| formula | space group | functional | result |
|---|---|---|---|
| intermetallic SrAuZn3 | I4mm | DFT (PBEsol) | elastic tensor component C33 91.90 GPa; elastic tensor component C44 27.13 GPa; intraband plasma frequency ωp (isotropic average) 5.923 eV; Drude plasma frequency for light polarized in the basal plane 6.335 eV; ωp ∥ c 4.998 eV; ρ × λ (directional average) 10.91 10⁻¹⁶ Ω m² |
| WNbSSe3 | P3m1 | HSE06+D3(BJ) | elastic tensor component C33 93.30 GPa; elastic tensor component C44 21.67 GPa; isotropic Poisson ratio (VRH) 0.226 |
| SnSc4C2Se | P-6m2 | DFT (PBEsol) | elastic tensor component C33 211.9 GPa; elastic tensor component C44 70.70 GPa; isotropic Poisson ratio (VRH) 0.220; longitudinal sound velocity vl (polycrystalline) 6.476 km/s; shear sound speed (polycrystalline) 3.881 km/s; Debye temperature derived from elastic moduli 498.1 K |
| intermetallic Hf2Al | P-62m | SOGGA | elastic tensor component C33 212.0 GPa; elastic tensor component C44 88.66 GPa; isotropic Poisson ratio (VRH) 0.242; longitudinal sound velocity vl (polycrystalline) 4.428 km/s; shear sound speed (polycrystalline) 2.585 km/s; Debye temperature derived from elastic moduli 316.1 K |
| rubidium silver hafnium fluoride (RbAgHfF6) | P312 | DFT (PBEsol) | elastic tensor component C33 18.96 GPa; elastic tensor component C44 9.39 GPa; isotropic Poisson ratio (VRH) 0.354; longitudinal sound velocity vl (polycrystalline) 2.586 km/s; shear sound speed (polycrystalline) 1.228 km/s; Debye temperature derived from elastic moduli 151.5 K |
| intermetallic LaCu2In3 | P6/mmm | HSE06 hybrid DFT | elastic tensor component C33 122.8 GPa; elastic tensor component C44 50.50 GPa; isotropic Poisson ratio (VRH) 0.265; longitudinal sound velocity vl (polycrystalline) 4.032 km/s; shear sound speed (polycrystalline) 2.282 km/s; Debye temperature derived from elastic moduli 271.1 K |
| nickel vanadium phosphide (NiVP2) | P63/mmc | DFT (PBEsol) | elastic tensor component C33 349.1 GPa; elastic tensor component C44 143.3 GPa; isotropic Poisson ratio (VRH) 0.274; longitudinal sound velocity vl (polycrystalline) 7.608 km/s; shear sound speed (polycrystalline) 4.245 km/s; Debye temperature derived from elastic moduli 605.5 K |
| La3As2Sb | P-3m1 | HSE06 hybrid DFT | elastic tensor component C33 104.2 GPa; elastic tensor component C44 53.54 GPa; isotropic Poisson ratio (VRH) 0.241; longitudinal sound velocity vl (polycrystalline) 4.408 km/s; shear sound speed (polycrystalline) 2.574 km/s; Debye temperature derived from elastic moduli 269.9 K |
| intermetallic IrPt4 | I4/m | DFT (PBEsol) | elastic tensor component C33 416.7 GPa; elastic tensor component C44 117.8 GPa; isotropic Poisson ratio (VRH) 0.351; longitudinal sound velocity vl (polycrystalline) 4.506 km/s; shear sound speed (polycrystalline) 2.157 km/s; Debye temperature derived from elastic moduli 293.9 K |
| hafnium nickel aluminum antimonide (Hf2Ni2AlSb) | I-42d | HISS | elastic tensor component C33 272.5 GPa; elastic tensor component C44 90.62 GPa; isotropic Poisson ratio (VRH) 0.235; longitudinal sound velocity vl (polycrystalline) 5.269 km/s; shear sound speed (polycrystalline) 3.102 km/s; Debye temperature derived from elastic moduli 393.0 K |
| Sb4Se4BrCl3 | P3m1 | rVV10 | elastic tensor component C33 31.95 GPa; elastic tensor component C44 12.09 GPa; largest normal-mode wavenumber at the simulation cell's Brillouin-zone center 207.2 cm-1; enthalpy of mixing ΔH_mix from the P3m1 end members SbSeCl and SbSeBr 1.378 meV per atom; isotropic Poisson ratio (VRH) 0.278 |
| barium cobalt copper phosphide (BaCoCuP2) | I-4m2 | HSE06 hybrid DFT | elastic tensor component C33 101.4 GPa; elastic tensor component C44 38.49 GPa; isotropic Poisson ratio (VRH) 0.279; longitudinal sound velocity vl (polycrystalline) 4.674 km/s; shear sound speed (polycrystalline) 2.587 km/s; Debye temperature derived from elastic moduli 323.1 K |
| sodium vanadium nickel arsenide (NaVNiAs2) | I-4m2 | r2SCAN meta-GGA | elastic tensor component C33 41.05 GPa; elastic tensor component C44 7.53 GPa; isotropic Poisson ratio (VRH) 0.351; longitudinal sound velocity vl (polycrystalline) 3.465 km/s; shear sound speed (polycrystalline) 1.658 km/s; Debye temperature derived from elastic moduli 209.7 K |
| molybdenum aluminum boride (Mo8Al3B) | P422 | DFT (PBEsol) | elastic tensor component C33 356.6 GPa; elastic tensor component C44 131.0 GPa; isotropic Poisson ratio (VRH) 0.288; longitudinal sound velocity vl (polycrystalline) 6.681 km/s; shear sound speed (polycrystalline) 3.646 km/s; Debye temperature derived from elastic moduli 499.0 K |
| intermetallic LaLu2In3 | P4/mmm | HSE06 hybrid DFT | elastic tensor component C33 81.32 GPa; elastic tensor component C44 49.66 GPa; isotropic Poisson ratio (VRH) 0.285 |
| Sc2Te2S | R-3m | rVV10 | elastic tensor component C33 51.98 GPa; elastic tensor component C44 15.40 GPa; isotropic Poisson ratio (VRH) 0.233; longitudinal sound velocity vl (polycrystalline) 3.632 km/s; shear sound speed (polycrystalline) 2.142 km/s; Debye temperature derived from elastic moduli 237.2 K |
| NbZr2C2N | P-3m1 | DFT (PBEsol) | elastic tensor component C33 483.0 GPa; elastic tensor component C44 210.2 GPa; intraband plasma frequency ωp (isotropic average) 5.132 eV; Drude plasma frequency for light polarized in the basal plane 5.570 eV; ωp ∥ c 4.118 eV; ρ × λ (directional average) 13.15 10⁻¹⁶ Ω m² |
| RbLiTeBr6 | P312 | HISS | elastic tensor component C33 12.52 GPa; elastic tensor component C44 4.93 GPa; isotropic Poisson ratio (VRH) 0.305; longitudinal sound velocity vl (polycrystalline) 2.227 km/s; shear sound speed (polycrystalline) 1.179 km/s; Debye temperature derived from elastic moduli 118.0 K |
| Zr4SiC2P | P-6m2 | DFT (PBEsol) | elastic tensor component C33 307.8 GPa; elastic tensor component C44 139.9 GPa; isotropic Poisson ratio (VRH) 0.234; longitudinal sound velocity vl (polycrystalline) 7.302 km/s; shear sound speed (polycrystalline) 4.301 km/s; Debye temperature derived from elastic moduli 568.0 K |
| ruthenium palladium nickel germanide (RuPdNi2Ge2) | P4mm | DFT (PBEsol) | elastic tensor component C33 321.4 GPa; elastic tensor component C44 63.77 GPa; intraband plasma frequency ωp (isotropic average) 2.563 eV; Drude plasma frequency for light polarized in the basal plane 2.506 eV; ωp ∥ c 2.675 eV; ρ × λ (directional average) 19.64 10⁻¹⁶ Ω m² |
| magnesium ruthenium germanide (MgRu2Ge2) | I4/mmm | DFT (PBEsol) | elastic tensor component C33 207.0 GPa; elastic tensor component C44 21.22 GPa; intraband plasma frequency ωp (isotropic average) 2.561 eV; Drude plasma frequency for light polarized in the basal plane 2.837 eV; ωp ∥ c 1.892 eV; ρ × λ (directional average) 33.59 10⁻¹⁶ Ω m² |
| Al3InSb2As2 | R3m | DFT (PBEsol) | elastic tensor component C33 111.7 GPa; elastic tensor component C44 26.29 GPa; isotropic Poisson ratio (VRH) 0.278; theoretical Vickers hardness (Hv, empirical model) 4.526 GPa; longitudinal sound velocity vl (polycrystalline) 4.658 km/s; shear sound speed (polycrystalline) 2.585 km/s |
| WHfSe2Te2 | P3m1 | rVV10 | elastic tensor component C33 49.39 GPa; elastic tensor component C44 9.11 GPa; isotropic Poisson ratio (VRH) 0.333 |
| intermetallic CaSc2Au3 | P4/mmm | DFT (PBEsol) | elastic tensor component C33 139.7 GPa; elastic tensor component C44 35.11 GPa; intraband plasma frequency ωp (isotropic average) 4.839 eV; Drude plasma frequency for light polarized in the basal plane 5.490 eV; ωp ∥ c 3.158 eV; ρ × λ (directional average) 12.13 10⁻¹⁶ Ω m² |